Computed values

With r2SCAN ΔSCF on r2SCAN+rVV10 geometries, we obtain for a surface Ta atom (bonded to H and 5 N; 0.5 Å below the adsorbate-free surface's top heavy atom; one of 3 alike) beside reacted trisilylamine (split into SiH2 (on N and Ta), 3 × H (on Ta) and H4NSi2 (on N and Ta)) on distorted cubic TaN(100) without adsorbates (surface coverage 0.65 nm⁻²) (remark: its lab check passed, but had no case like this; the thin slab distorts; the surface is metastable, as it has a lower form; the slab is probably too thin, so it may be 0.4 eV off; other products may be lower) a Ta 4f7/2 CLS relative to the substrate component of -0.36 eV, an initial-state term of ΔE$_B$(Ta 4f7/2) relative to the substrate line of -0.50 eV and a final-state component of the Ta 4f7/2 CLS (referenced to the substrate line) of 0.14 eV. Calculations on an O atom (bonded to 2 Ga and 1 Zn; 3.47 Å from the defect) at an O vacancy holding one H (charge +1; as H on metal; the missing O was bonded to 3 Ga; nearest metals Ga at 1.7 Å, Ga at 2.7 Å, Zn at 3.2 Å, Ga at 3.3 Å and Zn at 3.5 Å) in amorphous In-Ga-Zn oxide (In:Ga:Zn = 1:2:1) with LAK on r2SCAN geometries (remark: such values missed their lab check; a learned potential made the glass) yield a C_Q (e²qQ/h) of ¹⁷O of 4.75 MHz.